Computed values

## Fr₉Bi₂Sb (space group No. 71), -2.25% equibiaxial strain in (010)
r2SCAN+D4 results
theoretical smallest direct gap: 0.476 eV

## Zr₂VN₃ (space group No. 71), [100] axis strained uniaxially by +0.5%
GGA-PBEsol results
volume: 10.9 Å³ per atom

## Sr₂Pd₄As₃Bi (space group No. 115)
PET-MAD-S 1.6 (machine-learned potential) results
elastic constant C44: 28.08 GPa
Poisson's ratio (Hill average): 0.360
longitudinal speed of sound in a polycrystal: 3.884 km/s
transverse speed of sound in a polycrystal: 1.818 km/s
elastic Debye temperature: 220.3 K

## TiSnSSe₃ (space group No. 8), +1% equibiaxial strain in (100)
r2SCAN-L results
theoretical band gap: 0.00 eV